## InAs in P42/mnm, No. 136
PET-OMat-S+D3(BJ) (machine-learned potential) results
E_form: -0.09 eV per atom
expt.: InAs (F-43m): formation enthalpy = -58.6 kJ/mol (298 K)

## Ge5Si in C2/m, No. 12, As_{Si}, 1-in-6 replacement
GFN1-xTB (tight binding) results
calculated electronic gap between occupied and empty levels: 0.000 eV

## ZnPt7Si2 in I4/mmm, No. 139, Si_{i}[0], cell size N_atoms = 30
r2SCAN results
electronic DOS in a window of about ±0.4 eV centered on the Fermi energy: 0.353 states/eV per atom

## Nb2O2F3(001) slab in C2/c, No. 15, 13.4 Å thick
r²SCAN+rVV10 results
work function: 4.08 eV